SnGe (P63/mmc) by PW91 (remark: doubtful: it includes the strain energy of another functional's geometry) -> ΔE relative to P2/c 38.36 meV per atom